Cu7LaO12 [Im-3] | DFT (r2SCAN) | Néel temperature 470 K | magnetic transition temperature (MFA) 654 K | Weiss constant θ -681 K | magnon bandwidth 344 meV | max. magnon speed 110 km s⁻¹
Br2Cl3RbTl4 [Immm] | r2SCAN+rVV10 | Rb 4p electron count per atom (filled states) 6.0 | Rb 4p-band center vs. VBM (occupied states) -9.76 eV | Tl 6s electron count per atom (filled states) 1.9 | Tl 6s-band center vs. VBM (occupied states) -3.67 eV | Tl 6p electron count per atom (filled states) 0.8 | Br 4p electron count per atom (filled states) 5.4
BaCaRh2Si2 [P4mm] | r2SCAN+rVV10 | Ba 5p electron count per atom (filled states) 6.0 | centroid of the occupied Ba 5p PDOS (EF = 0) -13.95 eV | Rh 4d electron count per atom (filled states) 8.5 | centroid of the occupied Rh 4d PDOS (EF = 0) -3.40 eV | Si 3p electron count per atom (filled states) 3.1 | centroid of the occupied Si 3p PDOS (EF = 0) -3.23 eV
Ca2Mg2CuP3 [P63/mmc] | DFT (r2SCAN) | VB1–VB2 splitting 0.00 eV
AgNbS4 [P1] | r2SCAN shifted to the HSE06 gap | computed absorption onset energy minus bandgap 0.04 eV | energy at which direct absorption first reaches 10 per micrometre 2.08 eV | ideal solar cell efficiency for a 0.5 μm thick absorber with direct absorption only 22.1 %
Li5RuO6 [C2/m] | DFT (r2SCAN) | worst-axis ρ0λ 60.3 ×10⁻¹⁶ Ω m² | spin polarization of the current 100 %
AgSrZn3 [Cmcm] | DFT (r2SCAN) | 4d-projected local density of states at the Fermi level per eV per strontium atom 1.01 | 4d-projected local density of states at the Fermi level per eV per silver atom 0.043 | 3d-projected local density of states at the Fermi level per eV per zinc atom 0.006
Cs2LiY(BH4)6 [Fm-3] | r2SCAN shifted to the HSE06 gap | refractive index in the long-wavelength limit 1.67 | ε_inf 2.79 | real refractive index (589 nm) 1.69 | Abbe value 42 | energy at which direct absorption first reaches 1 per micrometre 6.29 eV | computed absorption onset energy minus bandgap 0.00 eV
FGeO3P [P21/c] | r2SCAN+rVV10 | EFG tensor eigenvalue Vzz for Ge -17.0 ×10²¹ V/m² | germanium electric field gradient (EFG) asymmetry parameter 0.18 | absolute value of eQV_zz/h at the germanium nucleus 80.4 MHz | position of the highest-frequency peak in the germanium NQR spectrum 13.4 MHz | EFG tensor eigenvalue Vzz for P 5.61 ×10²¹ V/m² | phosphorus electric field gradient (EFG) asymmetry parameter 0.08
Gd5In3O [I4/mcm] | DFT (r2SCAN) | shear modulus 32.8 GPa | Young's modulus 83.0 GPa | negative ratio of transverse to axial strain 0.27 | density 7.85 g/cm3 | B 58.8 GPa | universal anisotropy index A^U 0.64
In2MgS2Se2 [R-3m] | r2SCAN+rVV10 | absolute value of eQV_zz/h at the indium nucleus 229 MHz | position of the highest-frequency peak in the indium NQR spectrum 38.2 MHz | EFG tensor eigenvalue Vzz for Se -7.17 ×10²¹ V/m² | selenium electric field gradient (EFG) asymmetry parameter 0.00 | EFG tensor eigenvalue Vzz for S 11.9 ×10²¹ V/m² | sulfur electric field gradient (EFG) asymmetry parameter 0.00
Y4MgS7 [Cm] | DFT (r2SCAN) | VB1–VB2 splitting 0.30 eV